DFT results

SiC (F-43m), B on Si's site at the C core of the 30° Shockley partial, Burgers vector 1/6⟨112⟩, line along ⟨110⟩, glide plane (111), core structure: glide set, with its core atoms paired along the line, one defect per 12.3 Å of line / r²SCAN / distance from B to its nearest atom (in the bulk, charge -1): 1.77 Å / Löwdin charge of B (in the bulk, charge -1): 0.10 e